At the r2SCAN+rVV10 level, Ag2 S1 Se2 Te1 (Cc, monoclinic) shows an Ag root mean square displacement (1D RMSD) at 0 K of 0.056 Å, a Te root mean square displacement (1D RMSD) at 0 K of 0.041 Å, a Se root mean square displacement (1D RMSD) at 0 K of 0.048 Å and a S root mean square displacement (1D RMSD) at 0 K of 0.059 Å.
At the r2SCAN+rVV10 level, TeS (P212121) shows a Te root mean square displacement (1D RMSD) at 0 K of 0.049 Å and a S root mean square displacement (1D RMSD) at 0 K of 0.066 Å.
According to r²SCAN, AgBiMo2O8 (I-4) has an Ag root mean square displacement (1D RMSD) at 0 K of 0.045 Å, a Bi root mean square displacement (1D RMSD) at 0 K of 0.036 Å, a Mo root mean square displacement (1D RMSD) at 0 K of 0.037 Å and an O root mean square displacement (1D RMSD) at 0 K of 0.064 Å.
At the r2SCAN+rVV10 level, CuCdCl$_{4}$·4H$_{2}$O (P-1, triclinic) shows a Cu root mean square displacement (1D RMSD) at 0 K of 0.052 Å, a Cd root mean square displacement (1D RMSD) at 0 K of 0.046 Å, an O root mean square displacement (1D RMSD) at 0 K of 0.075 Å, a H root mean square displacement (1D RMSD) at 0 K of 0.152 Å and a Cl root mean square displacement (1D RMSD) at 0 K of 0.062 Å.
At the r2SCAN+rVV10 level, As3 Cd2 Sb1 Sn2 (C2, monoclinic) shows a Cd root mean square displacement (1D RMSD) at 0 K of 0.048 Å, a Sn root mean square displacement (1D RMSD) at 0 K of 0.040 Å, a Sb root mean square displacement (1D RMSD) at 0 K of 0.041 Å and an As root mean square displacement (1D RMSD) at 0 K of 0.044 Å.
At the r²SCAN level, F1 O3 V1 Zn1 (P2$_{1}$/m, monoclinic) shows a Zn root mean square displacement (1D RMSD) at 0 K of 0.046 Å, a V root mean square displacement (1D RMSD) at 0 K of 0.037 Å, an O root mean square displacement (1D RMSD) at 0 K of 0.059 Å and a F root mean square displacement (1D RMSD) at 0 K of 0.061 Å.
At the r2SCAN+rVV10 level, Cu1 Ge1 In1 Se4 (I-4, tetragonal) shows a Cu root mean square displacement (1D RMSD) at 0 K of 0.054 Å, an In root mean square displacement (1D RMSD) at 0 K of 0.042 Å, a Ge root mean square displacement (1D RMSD) at 0 K of 0.043 Å and a Se root mean square displacement (1D RMSD) at 0 K of 0.045 Å.
According to r²SCAN, hexagonal LaPO$_{4}$ has a La root mean square displacement (1D RMSD) at 0 K of 0.033 Å, a P root mean square displacement (1D RMSD) at 0 K of 0.042 Å and an O root mean square displacement (1D RMSD) at 0 K of 0.061 Å.